First-principles data

Formula; Symmetry; Theory; Result
Ba4Sr3Zn; P4/mmm; DFT-r2SCAN; "states at the Fermi level per eV per atom of its element (Ba 5d) 0.77; states at the Fermi level per eV per atom of its element (Sr 4d) 0.49; states at the Fermi level per eV per atom of its element (Zn 3d) 0.005"
LaNiAs2; P4/nmm; DFT-r2SCAN; "states at the Fermi level per eV per atom of its element (La 5d) 0.66; states at the Fermi level per eV per atom of its element (La 4f) 0.12; states at the Fermi level per eV per atom of its element (Ni 3d) 1.36; states at the Fermi level per eV per atom of its element (As 4s) 0.030; states at the Fermi level per eV per atom of its element (As 4p) 0.49"